DFT (PBE) predicts that ScHf2TaO8 [I-4] (+2% biaxial strain in the (001) plane) (remark: doubtful) has a hole effective mass m$_h$* harmonically averaged over directions of 1.660 m0.
DFT (PBE) predicts that rock-salt potassium fluoride (remark: doubtful) has a hole effective mass m$_h$* harmonically averaged over directions of 2.761 m0.
DFT (PBE) predicts that Sr2ZrSnO6 [P4/m] (-1% biaxial strain in the (001) plane) has a hole effective mass m$_h$* harmonically averaged over directions of 1.140 m0.
mBJ predicts that rhombohedral lithium titanium tungsten oxide (Li$_2$TiWO$_6$) [R3] has a hole effective mass m$_h$* harmonically averaged over directions of 2.371 m0.
DFT (PBE) predicts that MgZn2O3 [Imm2] (+2% uniaxial strain along [010], other dimensions held) (remark: doubtful) has a hole effective mass m$_h$* harmonically averaged over directions of 0.654 m0.
DFT (PBE) gives hexagonal gallium aluminum nitride (GaAlN$_2$) [P$\bar{6}$m2] a hole effective mass m$_h$* harmonically averaged over directions of 0.416 m0.
DFT (PBEsol) predicts that tetragonal barium zirconium titanium oxide (Ba$_2$ZrTiO$_6$) [P4/mmm] (at 4 GPa) (remark: doubtful) has a hole effective mass m$_h$* harmonically averaged over directions of 1.157 m0.
DFT-LDA predicts that orthorhombic SnGeSi$_2$O$_8$ [Imm2] (-2% (010) biaxial strain) has a hole effective mass m$_h$* harmonically averaged over directions of 1.317 m0.
SCAN predicts that monoclinic BiS$_2$ (bismuth disulfide) [C2/m] (+1.6% strain along [100], no Poisson relaxation) (remark: doubtful) has a hole effective mass m$_h$* harmonically averaged over directions of 0.323 m0.
DFT (PBEsol) gives monoclinic hafnium zirconium titanium oxide (Hf$_2$ZrTiO$_8$) [P2] (uniaxial strain ε = +1.6% along [001]) (remark: doubtful) a hole effective mass m$_h$* harmonically averaged over directions of 2.983 m0.
DFT (PBE) gives orthorhombic zirconium titanium selenide (Zr$_3$TiSe$_8$) [Amm2] a hole effective mass m$_h$* harmonically averaged over directions of 0.272 m0.
DFT (PBEsol) gives GeSi3O8 [Cmmm] (+1.6% biaxial strain in the (001) plane) a hole effective mass m$_h$* harmonically averaged over directions of 1.305 m0, an E$_{strained}$ − E$_{unstrained}$ of 5.505 meV/atom and a mean biaxial stress (tension positive) of 6.918 GPa.
r2SCAN meta-GGA predicts that tetragonal CsSnClIBr [P4/mmm] (+2.4% strain along [100], no Poisson relaxation) has a hole effective mass m$_h$* harmonically averaged over directions of 0.059 m0 and a uniaxial stress (+ tensile, − compressive) of 0.987 GPa.
DFT-LDA predicts that wurtzite boron phosphide has a hole effective mass m$_h$* harmonically averaged over directions of 0.367 m0.
PBE+D3(BJ) predicts that hexagonal In$_2$SeS [P$\bar{6}$m2] has a hole effective mass m$_h$* harmonically averaged over directions of 0.155 m0.
RPBE gives tetragonal LiInO$_2$ (lithium indium oxide) [I4$_1$/amd] (-1.2% (001) biaxial strain) a hole effective mass m$_h$* harmonically averaged over directions of 1.394 m0, an E$_{strained}$ − E$_{unstrained}$ of 2.579 meV/atom and a mean biaxial stress (tension positive) of -2.054 GPa.